Computed values

gaseous AsCl2(NHtBu), name: (tert-butylamino)dichloroarsine | binary-encounter-Bethe (BEB) theory on Hartree-Fock orbitals with an ωB97M-V threshold (remark: not checked against measurements) | electron-impact TICS at 70 eV 21.7 Å² | electron-impact TICS at 100 eV 21.1 Å² | electron-impact TICS at 200 eV 16.6 Å² | electron-impact TICS at 500 eV 9.61 Å² | electron-impact TICS at 1000 eV 5.80 Å²
gaseous Rh(O)H2, name: dihydridooxorhodium | binary-encounter-Bethe (BEB) theory on Hartree-Fock orbitals with an ωB97M-V threshold (remark: not checked against measurements; Hartree-Fock's electronic state may differ from DFT's) | electron-impact TICS at 70 eV 6.89 Å² | electron-impact TICS at 100 eV 6.97 Å² | electron-impact TICS at 200 eV 5.92 Å² | electron-impact TICS at 500 eV 3.69 Å² | electron-impact TICS at 1000 eV 2.29 Å²